With rev-vdW-DF2, we obtain for the band of the O-H stretch of hydrogen-bonded OH bonded to three Al (5 modes per cell) on (11̄02)-oriented α-Al₂O₃ with a hydroxylated surface (4.1 terminal and 4.1 bridging OH sites/nm²) (1.2 nm² surface cell) (remark: such values missed their lab check in r2SCAN+rVV10) an intensity-weighted mean harmonic frequency of 2675 cm-1.

Calculations on the CpIr(CO)2–purge–SiH₂Cl₂–purge sequence for thermal ALD of IrSi on the Si-terminated IrSi(011) substrate (lattice constants b < a < c) (doses: 10 Pa for 2 s then 100 Pa for 10 s, with 5 s purges) with a mean-field microkinetic model on RPBE//rev-vdW-DF2 (worse than guessing on published processes) (remark: this model missed its lab check; growth from the precursor alone may be false; the precursor already loosens a ligand as it lands; the model has no sink for the precursor's carbon, so any that stays limits growth; some by-products' volatility is assumed; no growth of IrSi; that may be false, as this functional puts deposition too far uphill) yield a net Ir loading per cycle at T = 100 °C of 0.00 atoms/nm², a net Si loading per cycle at T = 100 °C of 0.00 atoms/nm², a net Ir loading per cycle at T = 200 °C of 0.00 atoms/nm² and a net Si loading per cycle at T = 200 °C of 0.00 atoms/nm².

Calculations on P substituting for Si neighboring P substituting for Si in α-quartz silicon(IV) oxide (P3₂21) (charge +1, spin 1/2, about C1 symmetry, nucleus: Si with 4 O at 1.60 to 1.64 Å, 3.01 Å from the atom with the most spin) with DFT-HSE06 (remark: this charge is never the stable one) yield a spin density integrated over the atom's Voronoi cell of 0.003 electrons and a d-orbital spin population in the atom's PAW sphere of 0.002 electrons.

Calculations on a C atom (in C10H31N5Ta, which has no bond to the surface; bonded to 3 H and N; one of 10 alike) of reacted Ta(NMe2)5 (turned into C10H31N5Ta (with H from the slab, with no bond to the surface)) on Ru(0001) fully covered with fcc-site H (surface coverage 0.99 nm⁻²) with r2SCAN ΔSCF on r2SCAN+rVV10 geometries (remark: not checked against measurements; other products may be lower) yield an initial-state part of the C 1s shift (relative to C bonded to 3 H and N in gaseous Ta(NMe2)5, after adding the adsorbate-free surface's work function) of 2.37 eV.

With DFT-HSE06, we obtain for a peroxo species hosting self-trapped holes (charge state +2) in reduced-density a-InGaZnO₄ (5.24 g/cm³) (sites at the valence band top, averaged) (remark: a learned potential made the glass; not checked against measurements, and a related check on crystals missed) a (2+/0) defect level below the bottom of the conduction band of 1.86 eV and a (2+/0) defect level above the top of the valence band of 0.65 eV.

Calculations on the reaction TiF₂Cl(g) + e⁻ → TiF₂(g) + Cl⁻(g) with PBE0-D3(BJ)//ωB97X-D3(BJ) (remark: not checked against measurements) yield a 0 K thermochemical limit for the reaction of 1.23 eV.

With r2SCAN+rVV10, we obtain for the reaction H* + H* → H2(g) (recombinative desorption) at the two atoms of one dimer (Si-H and Si-H) on otherwise bare Si(001)-2×1 with one Ge atom in the nearest like top site that isn't bonded to the site (2.36 nm² supercell) a zero-point correction to the activation barrier of -0.10 eV and a zero-point energy correction to the reaction energy to the separated products of -0.16 eV.

With HSE06 on r2SCAN+rVV10 geometries, we obtain for polar orthorhombic HfO₂ with Si substituting for 6.25% of the cations ((111) film, equibiaxial strain +1%, one SQS realization (Hf₃₀Si₂O₆₄), lowest unconstrained path found for polarization switching in 32 f.u.) (remark: not checked against measurements; the path passes a structure below both polar states; the saddle is unconfirmed) a barrier height for polarization switching of 12.5 meV per formula unit.